First-principles data

alpha-zinc pyrovanadate (C2/c, #15) (-1.5% uniaxial strain along [001]) was studied in GGA-PBEsol, where its minimum optical phonon frequency ω_min at the Γ point (imaginary modes negative) equals 70.39 cm⁻¹, its ⟨ε∞⟩ equals 4.486 and its polarization-averaged long-wavelength refractive index equals 2.118.
Within SevenNet-0+D3(BJ) (machine-learned potential), ordered Cd0.5Hg0.5S (I-42d, #122) (+1.5% biaxial strain in the (100) plane) is found to have a minimum optical phonon frequency ω_min at the Γ point (imaginary modes negative) of 25.39 cm⁻¹.
Within HSE, Ni3 Rh1 (I4/mmm, #139) (on the lattice of CoNi3) (remark: doubtful: the run may have ended in a false, metastable or unconverged electronic or spin state) is found to have a minimum optical phonon frequency ω_min at the Γ point (imaginary modes negative) of 109.8 cm⁻¹.
Ba1 Pt1 Si3 (I4mm, #107) was studied in MACE-MPA-0 (machine-learned potential), where its minimum optical phonon frequency ω_min at the Γ point (imaginary modes negative) equals 107.4 cm⁻¹.
Na2SnTeO6 (R-3) was studied in GGA-PBEsol, where its minimum optical phonon frequency ω_min at the Γ point (imaginary modes negative) equals 66.07 cm⁻¹, its ⟨ε∞⟩ equals 4.474 and its polarization-averaged long-wavelength refractive index equals 2.115.
Al1 Cu1 Mg2 Se4 (I-42m, #121) (+1.5% biaxial strain in the (100) plane) was studied in SOGGA, where its minimum optical phonon frequency ω_min at the Γ point (imaginary modes negative) equals 58.29 cm⁻¹.
pyrite-type PtSb2 (Pa-3) was studied in SevenNet-0 (machine-learned potential), where its minimum optical phonon frequency ω_min at the Γ point (imaginary modes negative) equals 41.57 cm⁻¹.
Bi1 I1 Zn1 (Cmcm, #63) (-1.6% uniaxial strain along [001]) was studied in r2SCAN+D3(BJ), where its minimum optical phonon frequency ω_min at the Γ point (imaginary modes negative) equals 12.16 cm⁻¹.